- Nb at the Σ5 (210)[001] symmetric tilt grain boundary in fcc Cu, most stable site, one solute atom per 0.86 nm²: r2SCAN meta-GGA d_min(Nb-Cu) at the Nb solute 2.54 Å, Bader charge of solute Nb 1.19 e, V_Voronoi of the Nb solute 14.2 Å^3